Computed values

Ni2Pt7 (#162), spins ferromagnetic; r2SCAN; density of states within about 0.4 eV of the Fermi level: 0.925 states/eV per atom; spin polarisation near the Fermi level: -31.11 %; largest spin moment on one atom: 1.170 μB